## a-As–Sb–Te–Se (24 at.% As, 24 at.% Sb, 29 at.% Te and 23 at.% Se)
r²SCAN with HSE06's shift results
remark: a learned potential made the glass; this method failed a lab check: Tauc gap, between like materials
computed E_g (Tauc): 0.859 eV

## a-In–Ag–As–Se (17 at.% In, 5 at.% Ag, 21 at.% As and 57 at.% Se)
r²SCAN with HSE06's shift results
remark: a learned potential made the glass
refractive index at a wavelength of 1550 nm: 2.990

## amorphous In86Si14 oxide
r2SCAN meta-GGA results
remark: a learned potential made the glass
static relative permittivity: 14.2

## amorphous Ta50Al20Ba18Y12 oxide
r2SCAN meta-GGA results
remark: a learned potential made the glass
static relative permittivity: 15.3